amorphous InGaZnO4 (cooled at 3 K/ps), O atom (bonded to 2 In, 1 Ga and 1 Zn; 3.63 Å from the defect) at an O vacancy (charge 0; the missing O was bonded to 1 In, 1 Ga and 2 Zn; nearest metals In at 1.5 Å, Ga at 1.8 Å, Zn at 2.2 Å, Zn at 2.7 Å and Ga at 3.5 Å)
functional: LAK on r2SCAN geometries
remark: such values missed their lab check; a learned potential made the glass; includes a lasting rearrangement of the glass
¹⁷O quadrupole coupling constant (C_Q): 3.54 MHz